Simulation summary

Crystal, Symmetry, Functional, Result
Sn2S3Se, "P3m1, No. 156", vdW-DF-C09, density of states within about 0.2 eV of the Fermi energy 0.398 states/eV per atom
ThCr2Si2-type LaIr2Si2, -, GGA-PBE, density of states within about 0.2 eV of the Fermi energy 0.383 states/eV per atom
dhcp palladium, -, GGA-PBEsol, density of states within about 0.2 eV of the Fermi energy 2.174 states/eV per atom; average band velocity magnitude at EF 2.367 10⁵ m/s; energy relative to the face-centred cubic (fcc) structure 12.20 meV atom⁻¹
CdCu3S4, Amm2, GGA-PBE, density of states within about 0.2 eV of the Fermi energy 0.787 states/eV per atom